Computed values

We ran GAM on Cs incorporated on the Ba sublattice in orthorhombic BaYCuSe$_3$ [No. 63] (1/6 substitution) and found that its calculated widest gap near the Fermi level is 1.219 eV and its calculated gap between filled and empty levels is 0.000 eV.

When a neutral S-site vacancy (site 3 of 5) in monoclinic Sn$_2$Pt$_2$S$_7$Te [No. 8] (supercell of 24 atoms) is calculated with HSE06, the calculated widest gap near the Fermi level is 0.313 eV and the calculated gap between filled and empty levels is 0.157 eV.

We ran LDA on a neutral P-site vacancy (site 6 of 6) in monoclinic In$_3$GaAl$_2$P$_6$ [No. 6] (supercell of 24 atoms) and found that its calculated widest gap near the Fermi level is 0.375 eV and its calculated gap between filled and empty levels is 0.000 eV.

We ran HSE06 on Pd incorporated on the Cu sublattice in stannite-type copper zinc tin sulphide (1/10 substitution) and found that its calculated widest gap near the Fermi level is 0.676 eV and its calculated gap between filled and empty levels is 0.000 eV.